Calculated properties

| Formula | Case | Functional | Remark | O 1s binding energy shift without final-state effects, relative to the O average in the defect-free film [eV] | ΔE_B(O 1s, initial state) with respect to the same site in the defect-free cell [eV] |
|---|---|---|---|---|---|
| amorphous InGaZnO4 (a-InGaZnO4) | O atom (bonded to 1 Ga and 3 Zn; 3.23 Å from the defect) at an O vacancy holding one H (charge +1; as H on metal; the missing O was bonded to 2 In, 1 Ga and 1 Zn; nearest metals In at 2.0 Å, Zn at 2.1 Å, Ga at 2.2 Å, In at 2.8 Å and Zn at 3.2 Å) | r2SCAN meta-GGA | not checked against measurements; a learned potential made the glass; without the cell's charged background, about 0.2 eV higher per unit of positive charge; with the core hole its sign may differ | 0.34 | 0.16 |